DFT results

1. Al$_2$In$_2$AsP$_3$ in P-4m2: TM theoretical band gap 1.39 eV
2. Rh$_2$Zn in Fd-3m, lattice parameters set to MgRh$_2$ values: DFT-LDA theoretical band gap 0.00 eV
3. Cs$_2$RbTeH in P4/mmm: DFT (PBEsol) theoretical band gap 1.83 eV
4. SrBaO$_2$ in Pbcm, superlattice with a 2 + 2 repeat: WC theoretical band gap 2.54 eV
5. CuAu3F8 in C2/m: HSE06+D3(BJ) theoretical band gap 2.37 eV
6. Ti6ZnGa in Pm-3: hybrid DFT (HSE06) theoretical band gap 0.00 eV
7. Sc$_2$BiLaO$_6$ in Imm2: optB88-vdW theoretical band gap 2.63 eV
8. LaMg2Ag4 in I4/mmm: hybrid DFT (HSE06) theoretical band gap 0.00 eV
9. AuNi$_2$Si in P4/mmm, lattice parameters set to Ni$_2$AuGa values: OFR2 theoretical band gap 0.00 eV
10. V$_3$CN$_2$ in Amm2: hybrid DFT (HSE06) theoretical band gap 0.00 eV
11. InB$_4$N$_5$ in Imm2, at 1.5 GPa: DSH theoretical band gap 3.77 eV
12. Cu$_3$AuPd$_2$ in P4/mmm: HISS theoretical band gap 0.00 eV